First-principles data

1. rhombohedral Al4 Cu1 Pt3 in R3, no. 146, Sn replacing Al (Sn_{Al}) (next to 1 Cu and 6 Pt), 12.5% Sn: PBE DOS within ~0.4 eV of E_F 0.261 states/eV per atom
2. HfZrSe2Te2 in P3m1, neutral Li interstitial, 24-atom cell: PBE+D3(BJ) DOS within ~0.4 eV of E_F 0.275 states/eV per atom